DFT-PBEsol run on monoclinic CdHg2S2Se (C2, no. 5) finished: lowest Γ-point phonon frequency excluding acoustic modes (imaginary reported as negative) = 31.28 cm⁻¹
DFT-r2SCAN run on tetragonal Zn2GeSiSb4 (I-42m, no. 121) (remark: metallic, and in good metals electrons carry most of the heat; the lattice part leaves out scattering by electrons, so may be too high) finished: lowest Γ-point phonon frequency excluding acoustic modes (imaginary reported as negative) = 56.07 cm⁻¹, lattice thermal conductivity (κ_xx + κ_yy + κ_zz)/3 at 300 K = 19.43 W/mK, phonon thermal conductivity κ_ph in the plane normal to c at 300 K = 20.55 W/mK, κ_L along the c axis at 300 K = 17.20 W/mK, lattice thermal conductivity (κ_xx + κ_yy + κ_zz)/3 at 300 K with one isotope per element = 20.11 W/mK
DFT-PBEsol run on triclinic BeAg2HfTe3Se (P1, no. 1) finished: lowest Γ-point phonon frequency excluding acoustic modes (imaginary reported as negative) = 25.06 cm⁻¹
DFT-r2SCAN run on orthorhombic Ca4TeSeF4 (Cmmm, no. 65), +1% isotropic strain within the (001) plane finished: lowest Γ-point phonon frequency excluding acoustic modes (imaginary reported as negative) = 69.74 cm⁻¹
DFT-PBEsol run on In5N3As2 (C2) finished: lowest Γ-point phonon frequency excluding acoustic modes (imaginary reported as negative) = 69.40 cm⁻¹
SevenNet-l3i5 (machine-learned potential) run on Pb2CdSnTe4 (R3m), +2% uniaxial strain along [0001], other dimensions held finished: lowest Γ-point phonon frequency excluding acoustic modes (imaginary reported as negative) = 13.82 cm⁻¹
PET-OMat-S (machine-learned potential) run on Heusler YCu2In (Fm-3m) finished: lowest Γ-point phonon frequency excluding acoustic modes (imaginary reported as negative) = 101.1 cm⁻¹
DFT-HSE06 run on tetragonal cesium fluoride (CsF2) (I4/mmm, no. 139), +1.8% [110]/[001] shear strain finished: lowest Γ-point phonon frequency excluding acoustic modes (imaginary reported as negative) = 105.2 cm⁻¹
DFT-HSE06 run on tetragonal Zr-Ag-In compound ZrAgIn2 (P4/mmm, no. 123) finished: lowest Γ-point phonon frequency excluding acoustic modes (imaginary reported as negative) = 86.84 cm⁻¹
rev-vdW-DF2 run on rhombohedral Ga2TeS (R3m, no. 160) finished: lowest Γ-point phonon frequency excluding acoustic modes (imaginary reported as negative) = 56.41 cm⁻¹
PET-MAD-S 1.6 (machine-learned potential) run on rhombohedral Al4P3N (R3m, no. 160) finished: lowest Γ-point phonon frequency excluding acoustic modes (imaginary reported as negative) = 94.49 cm⁻¹
PET-MAD-S 1.6 (machine-learned potential) run on orthorhombic Hf-Au-In compound HfAuIn (Cmcm, no. 63) finished: lowest Γ-point phonon frequency excluding acoustic modes (imaginary reported as negative) = 51.86 cm⁻¹
DFT-PBEsol run on rhombohedral gallium aluminum nitride (Ga5Al3N8) (R3m, no. 160) finished: lowest Γ-point phonon frequency excluding acoustic modes (imaginary reported as negative) = 63.27 cm⁻¹, lattice thermal conductivity (κ_xx + κ_yy + κ_zz)/3 at 300 K = 108.5 W/mK, phonon thermal conductivity κ_ph in the plane normal to c at 300 K = 134.2 W/mK, κ_L along the c axis at 300 K = 56.95 W/mK, lattice thermal conductivity (κ_xx + κ_yy + κ_zz)/3 at 300 K with one isotope per element = 122.4 W/mK
DFT-PBEsol run on monoclinic In2Al2PAs3 (Cm, no. 8) finished: lowest Γ-point phonon frequency excluding acoustic modes (imaginary reported as negative) = 41.43 cm⁻¹
DFT-HSE06 run on cubic Sc-Zr-Rh-Cu compound ScZrRhCu (F-43m, no. 216), external pressure of 12 GPa finished: lowest Γ-point phonon frequency excluding acoustic modes (imaginary reported as negative) = 104.6 cm⁻¹
DFT-r2SCAN run on tetragonal TaNO (I4_1md, no. 109), -0.75% isotropic strain within the (001) plane finished: lowest Γ-point phonon frequency excluding acoustic modes (imaginary reported as negative) = 105.1 cm⁻¹, one-third of the trace of the high-frequency dielectric tensor = 6.665, long-wavelength refractive index n_∞ averaged over polarisation directions = 2.582